Simulation summary

## bare C54-TiSi2(001), C atom (in C3H9Si; bonded to 3 H and Si, and to Ti of the surface) of reacted SiMe3F (split into C3H9Si (on Si and Ti) and F (on Ti)), coverage 0.64 per nm²
PBEsol ΔSCF on r2SCAN+rVV10 geometries results
remark: its lab check passed, but had no case like this; the thin slab distorts; the surface is metastable, as it has a lower form; other products may be lower
C 1s core-level binding energy relative to EF (calibrated against one experimental peak): 284.57 eV

## tetragonal germania, substitutional Ga impurity at the Ge site next to a substitutional Ga impurity at the Ge site, charge 0, spin 1, about Cs symmetry, nucleus: Ga with 6 O at 1.87 to 2.08 Å, part of the defect, 2.04 Å from the atom with the most spin
HSE06 results
⁶⁹Ga quadrupole coupling constant: 20.0 MHz
ηQ: 0.62
site spin magnetisation (Voronoi-cell integration): -0.011 electrons
net s-electron spin within the atom's projector augmented-wave sphere: -0.005 electrons
site-projected net spin of p character (PAW sphere): -0.010 electrons
d-orbital spin population in the atom's PAW sphere: -0.002 electrons

## Mo segregated to a substitutional site at the Σ5 (310)[001] STGB in fcc Cu, one Mo atom per 0.20 nm² of boundary, pulled along its normal at 0 K with the lateral lattice held, 40-site bicrystal 3.6 Å across at its narrowest with boundaries 12 Å apart, strain counted from the clean bicrystal's length, tension positive
PBEsol results
remark: not fully relaxed
normal traction at 23.25% strain: 15.2 GPa
normal traction at 24% strain: 14.9 GPa

## cubic yttria, substitutional H impurity at the O site
DD-RSH-CAM results
remark: this charge state isn't settled
minimum H–Y interatomic distance in charge state -3: 2.29 angstrom
distance of the H atom from the lattice site, charge -3: 2.32 angstrom

## isolated Al adatom at a close-packed step edge of Nb(110)
transition-state theory on r2SCAN+rVV10 with PBEsol's prefactor results
remark: this method missed its lab check on barriers; the slab's magnetism may be an artefact
rate constant k(25 °C) per path for hops along the step's lower edge: 450000 s⁻¹
rate constant k(100 °C) per path for hops along the step's lower edge: 1.1e+07 s⁻¹
rate constant k(250 °C) per path for hops along the step's lower edge: 4.6e+08 s⁻¹
rate constant k(400 °C) per path for hops along the step's lower edge: 3.5e+09 s⁻¹

## bare monoclinic HfO2(001), O atom (bonded to C, and to Hf of the surface) of intact adsorbed CoCp(CO)2, coverage 0.95 per nm²
r2SCAN ΔSCF on r2SCAN+rVV10 geometries results
remark: not checked against measurements; the surface is metastable, as it has a lower form; a bond of the surface opens
initial-state part of the O 1s shift (relative to O bonded to C in gaseous CoCp(CO)2): -0.55 eV

## the gas-phase protolysis Ti(CH3O)I3 + CH3OH → Ti(CH3O)2I2 + HI
transition-state theory with Eckart tunneling on PBE0-D3(BJ)//ωB97X-D3(BJ) results
remark: the same calculation in ωB97M-V missed its lab check on rates
common logarithm of the high-pressure limiting rate coefficient in cm³ molecule⁻¹ s⁻¹ at 100 °C: -15.1
common logarithm of the high-pressure limiting rate coefficient in cm³ molecule⁻¹ s⁻¹ at 200 °C: -14.9
common logarithm of the high-pressure limiting rate coefficient in cm³ molecule⁻¹ s⁻¹ at 300 °C: -14.8
common logarithm of the high-pressure limiting rate coefficient in cm³ molecule⁻¹ s⁻¹ at 400 °C: -14.6

## (101) surface of α-cristobalite SiO2 with 4.9 NH2 groups per nm², band of the antisymmetric Si-C stretch of CH3 bonded to Si (mixed with the symmetric Si-N stretch of NH bonded to two Si; the higher in wavenumber of 2 such; one mode per cell) at the reacting site after the step N-H* + SiMe3(NMe2) → N-SiMe3* + HNMe2, 1.6 nm² cell
r2SCAN+rVV10 results
remark: not checked against measurements; one of several forms of this termination; the product may have lower forms
IR intensity per cell with the field normal to the surface: 0.0 km/mol

## pristine Cu2O(111), C atom (bonded to 3 H and C; one of 2 alike) of intact adsorbed Ru(EtCp)2, coverage 0.81 per nm²
HSE06 ΔSCF on r2SCAN+rVV10 geometries results
remark: not checked against measurements; another termination may be more stable; the surface is metastable, as it has a lower form
core-level C 1s binding-energy shift (relative to C bonded to 3 H and C in gaseous Ru(EtCp)2): -0.24 eV

## amorphous Ga-Zn mixed oxide with a molar Ga-to-Zn ratio of 5:1, Ga atom (bonded to 4 O; 3.96 Å from the defect) at interstitial H (charge -1; as H on metal; nearest metals Ga at 1.7 Å, Zn at 1.7 Å, Ga at 3.0 Å, Ga at 3.1 Å and Ga at 3.2 Å)
HSE06 on r2SCAN geometries results
remark: such values missed their lab check; a learned potential made the glass; usually not the lowest form at this charge; includes a lasting rearrangement of the glass
NQCC C_Q for Ga-71: 16.1 MHz

## clean InP(001)-2×4 with mixed dimers, reaction NH3(g) → NH2* + H* (dissociative adsorption; NH2 goes to the In atom and H to the P atom) at the two atoms of one dimer (bare In and bare P), 2.77 nm² cell
transition-state theory on HSE06-D3(BJ)//r2SCAN+rVV10 results
remark: r2SCAN+rVV10 missed its lab check on barriers
lg(r/s⁻¹) per vacant site for reaction from the gas phase at 400 °C and 1 Torr: -1.2
lg(r/s⁻¹) per vacant site for reaction from the gas phase at 550 °C and 1 Torr: -0.4
lg(r/s⁻¹) per vacant site for reaction from the gas phase at 700 °C and 1 Torr: 0.2
log10(kf/s⁻¹) at 400 °C starting from the adsorbed pre-reaction complex: 2.3
log10(kf/s⁻¹) at 550 °C starting from the adsorbed pre-reaction complex: 4.1
log10(kf/s⁻¹) at 700 °C starting from the adsorbed pre-reaction complex: 5.3

## cubic germanium (#227), substitutional Pt on the Ge site at the 30° Shockley partial dislocation, Burgers vector 1/6⟨112⟩, line along ⟨110⟩, glide plane (111), core structure: glide set, with its core atoms paired along the line, one defect per 16.1 Å of line
HSE06 on r2SCAN geometries results
remark: the same calculation in r2SCAN missed its lab check in Si; an electronic state is unsure
segregation energy to the dislocation with EF at VBM + 0.11 eV, sign chosen so that positive means attraction: 1.02 eV
segregation energy to the dislocation with EF at VBM + 0.61 eV, sign chosen so that positive means attraction: 1.36 eV